DFT results

Formula & Symmetry & Method & Remark & Result \\
\hline
β-K2SO4-type Rb2CoCl4 & - & r²SCAN+U+rVV10 & without LO-TO splitting & top zone-centre optical mode 337 cm⁻¹ \\
KPrF4 & #62 & DFT-r2SCAN & - & ε_inf 2.32; ionic dielectric constant 4.72; RI 1.52; birefringence Δn 0.030; sub-bandgap reflectance 0.043; electronic dipole polarizability 6.73 Å³ per formula unit \\